| Crystal | Case | Method | Remark | Result |
|---|---|---|---|---|
| crystalline InGaZnO4 (R3m) containing 7.7×10²⁰ cm⁻³ of substitutional B on 6.25% of the Zn positions | crystal with Ga and Zn in separate layers, periodic array of neutral dopants, at the undoped r2SCAN lattice, site symmetry m, no spin-orbit coupling | TASK on r2SCAN geometries | the same calculation in HSE06 missed its lab check; another form is close in energy, and other methods may prefer it | optical effective mass along the c axis (undoped host, rigid bands, same electron concentration) 0.414 m_e; rigid-band optical mass m*_opt perpendicular to c of the undoped crystal at matched electron density 0.396 m_e |
| ε-TaN(10-11), N-terminated, with one N at 0.8 Å depth replaced by Mg | Mg relaxes off the site | RPBE on rescaled rev-vdW-DF2 geometries | the same calculation in rev-vdW-DF2 missed its lab check on pure metals; reference state: metastable, as a structure with a displaced host atom lies over 1 eV lower | E_seg (vs. equivalent site 4.8 Å deep, negative when this site is preferred) -8.34 eV |
| indium zinc oxide (amorphous, 1 In per 3 Zn) | In atom (bonded to 5 O; to 6 O without the defect; 2.65 Å from the defect) at an O vacancy (charge +2; the missing O was bonded to 1 In and 3 Zn; nearest metals Zn at 2.2 Å, Zn at 2.4 Å, Zn at 2.4 Å, In at 2.6 Å and Zn at 3.1 Å) | LAK on r2SCAN geometries | such values missed their lab check, which had only other elements; a learned potential made the glass | C_Q(¹¹⁵In) 139 MHz |
| 5-layer MoSe2 in AbA CaC BcB CaC AbA stacking | sites lettered from the bottom, anions in capitals | r2SCAN+rVV10 | not checked against measurements | mean on-site electrostatic potential of layer 2 with respect to that of layer 1 (layers labeled from the bottom) 55.6 mV; Δne transferred upwards from layer 1 to layer 2 -1.57 ×10¹² cm⁻²; mean on-site electrostatic potential of layer 3 with respect to that of layer 2 (layers labeled from the bottom) 48.2 mV; Δne transferred upwards from layer 2 to layer 3 -1.53 ×10¹² cm⁻²; mean on-site electrostatic potential of layer 4 with respect to that of layer 3 (layers labeled from the bottom) -48.2 mV; Δne transferred upwards from layer 3 to layer 4 1.53 ×10¹² cm⁻² |